Calculated properties

With HSE06, we obtain for Si on Se's site in free-standing monolayer 1T-SnSe2 (remark: the same atoms are lower as another defect; not checked against measurements) a formation energy when neutral (from diamond-structure Si and solid Se) of 2.43 eV.

With r2SCAN+rVV10, we obtain for substitutional Al on the Sn site in freestanding SnO monolayer (remark: not checked against measurements) a ΔH$_f$ of the neutral defect vs. fcc Al and α-Sn of -1.34 eV.

With rev-vdW-DF2, we obtain for Mo-substitutional Pb in freestanding ML 2H-MoS$_2$ (remark: the same atoms are lower as another defect; not checked against measurements) a neutral-state formation energy (reference phases: FCC Pb, BCC Mo) of 6.78 eV.

Calculations on S-site NH$_3$ substitutional in a freestanding trigonal-prismatic (2H) WS$_2$ monolayer with HSE06 (remark: the same atoms are lower as another defect; a lower bound, as the guest's own compounds aren't counted; not checked against measurements) yield an E$_f$ (q = 0), W-rich, μ_N from N$_2$ gas and μ_H from H$_2$ gas of 0.88 eV and an E$_f$ (q = 0), S-rich, μ_N from N$_2$ gas and μ_H from H$_2$ gas of 2.25 eV.

With rev-vdW-DF2, we obtain for Zn on In's site beside a vacancy of Se in free-standing monolayer InSe (remark: a lower bound, as the guest's own compounds aren't counted; not checked against measurements) an uncharged-defect formation energy (In-rich, μ_Zn from bulk hcp Zn) of 1.48 eV and an uncharged-defect formation energy (Se-rich, μ_Zn from bulk hcp Zn) of 1.48 eV.

With rev-vdW-DF2, we obtain for substitutional Ga at the B site with an adjacent H adatom in a freestanding h-BN monolayer (remark: depends on the cell's size; not checked against measurements) a formation energy when neutral (from solid Ga, H2 gas and α-B) of 4.63 eV.

Calculations on Br adsorbed on free-standing single-layer 2H-MoSe$_2$ with HSE06 (remark: not checked against measurements) yield a ΔE$_f$ (q = 0, solid Br reference) of 0.63 eV.

Calculations on F adsorbed on free-standing single-layer 2H-WTe$_2$ with r2SCAN+rVV10 (remark: not checked against measurements) yield a formation energy of the neutral defect relative to gas-phase F$_2$ of -1.35 eV.

Calculations on interstitial platinum within the layer of free-standing single-layer 2H-MoTe$_2$ with r2SCAN+rVV10 (remark: not checked against measurements) yield a neutral-state formation energy with face-centred cubic platinum as the reference phase of 1.94 eV.

With r2SCAN+rVV10, we obtain for Pb on Ga's site in free-standing monolayer GaS (remark: not checked against measurements) a formation energy for q = 0, from elemental fcc Pb and solid Ga of 2.31 eV.

With HSE06, we obtain for F on S's site in free-standing monolayer SnS (puckered) (remark: not checked against measurements) a neutral formation energy with elemental references F$_2$ gas and α-sulfur of -1.22 eV.

Calculations on CO_S in free-standing monolayer 1T-HfS$_2$ with r2SCAN+rVV10 (remark: the same atoms are lower as another defect; not checked against measurements) yield a formation energy when neutral (from graphite, O2 gas and α-S) of 1.54 eV.